## Ga dangling bond back-bonded to three N atoms near the SiO₂/GaN(11̄00) interface, 0.7 Å into the GaN from interface 2, total charge +1, reaction: Ga-H + H on an anion → bare Ga + H2
DFT-r2SCAN results
remark: one path at one site in one model; the reactants have a lower arrangement; not checked against measurements
E_initial w.r.t. isolated dangling bond (q = 0) + H₂(g) + hole at the GaN VB edge: -1.96 eV